Simulation summary

a-GaZnO (Ga:Zn = 1:5), O atom (bonded to 4 Zn at 1.95 to 2.07 Å), defect-free, quenched sample 6 / r²SCAN with semicore states (remark: such values missed their lab check; a learned potential made the glass) / quadrupole coupling C_Q of ¹⁷O: -1.67 MHz
a-In–Ga–Zn–O with cation ratio In:Ga:Zn = 10:1:1, O atom (bonded to 2 In, 1 Ga and 1 Zn at 1.87 to 2.55 Å), defect-free, quenched sample 7 / r²SCAN with semicore states (remark: such values missed their lab check; a learned potential made the glass) / quadrupole coupling C_Q of ¹⁷O: -1.63 MHz
amorphous In-Ga-Zn oxide (In:Ga:Zn = 5:1:6), O atom (bonded to 3 In and 1 Zn; 2.90 Å from the defect) at interstitial H (charge -1; as a hydroxyl; nearest metals Zn at 2.3 Å, Zn at 2.6 Å, In at 2.7 Å, In at 2.9 Å and In at 2.9 Å) / HSE06 on r²SCAN geometries (remark: such values missed their lab check; a learned potential made the glass; it may ionize in a larger cell; metals trap two of the electrons, and in HSE06 such forms are almost never as stable as charge +1; includes a lasting rearrangement of the glass) / quadrupole coupling C_Q of ¹⁷O: 3.61 MHz
a-In–Ga–Zn–O with cation ratio In:Ga:Zn = 2:3:1, O atom (bonded to 1 In and 2 Ga; 2.66 Å from the defect) at an O vacancy holding one H (charge +1; as H on metal; the missing O was bonded to 3 In and 1 Ga; nearest metals In at 2.3 Å, In at 2.4 Å, Ga at 2.4 Å, In at 2.5 Å and Ga at 2.8 Å) / r2SCAN (remark: such values missed their lab check; a learned potential made the glass) / quadrupole coupling C_Q of ¹⁷O: 5.44 MHz / field-gradient asymmetry η: 0.35
a-In–Ga–Zn–O with cation ratio In:Ga:Zn = 1:2:1, O atom (bonded to 1 In, 2 Ga and 1 Zn; 3.71 Å from the defect) at an O vacancy with one H 3.9 Å away (charge -1; as H on metal; the missing O was bonded to 1 In, 2 Ga and 1 Zn; the metals nearest to the vacant site are Ga at 1.8 Å, In at 2.0 Å, In at 2.2 Å, Zn at 2.5 Å and In at 3.2 Å) / r2SCAN (remark: such values missed their lab check; a learned potential made the glass; the structure isn't a minimum in HSE06; metals trap two of the electrons, and in HSE06 such forms are almost never as stable as charge +1) / quadrupole coupling C_Q of ¹⁷O: 4.23 MHz / field-gradient asymmetry η: 0.50
a-InZnO (In:Zn = 1:1), O atom (bonded to 4 In; 3.15 Å from the defect) at interstitial H (charge -1; as H on metal; nearest metals In at 1.9 Å, In at 2.0 Å, In at 2.6 Å, In at 3.2 Å and In at 3.5 Å) / LAK on r²SCAN geometries (remark: such values missed their lab check; a learned potential made the glass; usually not the lowest form at this charge) / quadrupole coupling C_Q of ¹⁷O: -1.90 MHz
a-InZnO (In:Zn = 2:1), O atom (bonded to 2 In and 2 Zn; 2.60 Å from the defect) at two interstitial H from a split H2 (charge 0; as one H on metal and a hydroxyl; the metals nearest to either H are Zn at 1.7 Å, In at 2.1 Å, In at 2.6 Å, In at 2.8 Å and In at 2.9 Å) / HSE06 on r²SCAN geometries (remark: such values missed their lab check; a learned potential made the glass) / quadrupole coupling C_Q of ¹⁷O: 1.19 MHz
a-In–Ga–Zn–O with cation ratio In:Ga:Zn = 2:1:2, O atom (bonded to 3 In and 1 Zn; 3.26 Å from the defect) at an O vacancy holding one H (charge +1; as H on metal; the missing O was bonded to 1 Ga and 3 Zn; nearest metals Zn at 2.0 Å, Zn at 2.2 Å, Ga at 2.3 Å, Zn at 2.7 Å and Zn at 3.3 Å) / LAK on r²SCAN geometries (remark: such values missed their lab check; a learned potential made the glass) / quadrupole coupling C_Q of ¹⁷O: -1.85 MHz
a-InZnO (In:Zn = 1:5), O atom (bonded to 1 In and 3 Zn; 3.81 Å from the defect) at interstitial H (charge -1; as H on metal; nearest metals Zn at 1.6 Å, Zn at 1.6 Å, Zn at 2.6 Å, Zn at 2.7 Å and Zn at 2.9 Å) / r2SCAN (remark: such values missed their lab check; a learned potential made the glass; the structure isn't a minimum in HSE06; usually not the lowest form at this charge; includes a lasting rearrangement of the glass) / quadrupole coupling C_Q of ¹⁷O: -1.64 MHz / field-gradient asymmetry η: 0.69
a-In–Ga–Zn–O with cation ratio In:Ga:Zn = 3:1:2, O atom (bonded to 2 In and 1 Ga; to 3 In without the defect; 2.73 Å from the defect) at an O vacancy with one H 4.4 Å away (charge -1; as H on metal; the missing O was bonded to 3 In; the metals nearest to the vacant site are In at 1.5 Å, In at 2.2 Å, Ga at 2.5 Å, In at 2.7 Å and In at 3.5 Å) / r2SCAN (remark: such values missed their lab check; a learned potential made the glass; it may ionize in a larger cell; metals trap two of the electrons, and in HSE06 such forms are almost never as stable as charge +1; includes a lasting rearrangement of the glass) / quadrupole coupling C_Q of ¹⁷O: 4.27 MHz / field-gradient asymmetry η: 0.69
a-In–Ga–Zn–O with cation ratio In:Ga:Zn = 4:1:1, O atom (bonded to 2 In and 1 Ga; 3.49 Å from the defect) at interstitial H (charge +1; as a hydroxyl; nearest metals In at 2.5 Å, In at 2.6 Å, In at 2.6 Å, In at 2.7 Å and Ga at 2.8 Å) / HSE06 on r²SCAN geometries (remark: such values missed their lab check; a learned potential made the glass; the sign means little, as η is near 1) / quadrupole coupling C_Q of ¹⁷O: 4.25 MHz
a-In–Ga–Zn–O with cation ratio In:Ga:Zn = 3:1:1, O atom (neighbours Ga at 1.84 Å (which has 4 O), In at 2.12 Å (5 O), In at 2.13 Å (6 O), In at 2.47 Å (6 O); 2.4 Å from the defect) at an O vacancy holding one H (charge +1; as H on metal; the missing O was bonded to 3 In; nearest metals In at 2.0 Å, In at 2.1 Å, In at 2.3 Å, Zn at 2.8 Å and Ga at 3.3 Å) / HSE06 on r²SCAN geometries (remark: such values missed their lab check; a learned potential made the glass; includes a lasting rearrangement of the glass; the sign means little, as η is near 1) / quadrupole coupling C_Q of ¹⁷O: 2.26 MHz / field-gradient asymmetry η: 0.93